First-principles data

a mean-field microkinetic model on optB88-vdW//rev-vdW-DF2 (worse than guessing on published processes) predicts that three-step thermal ALD of rhodium on the Rh(111) surface with a Rh(hfacac)(CO)2–HI–H2 pulse sequence (doses: 10 Pa for 2 s then 100 Pa for 10 s then 100 Pa for 10 s, with 5 s purges, hfac: hexafluoroacetylacetonate) (remark: this model missed its lab check; the model has no sink for the precursor's carbon, so any that stays limits growth; no growth of Rh, with solid C favoured; that may be false, as this functional puts deposition too far uphill) has a net number of Rh atoms deposited per unit area per cycle at 100 °C of 0.071 atoms/nm².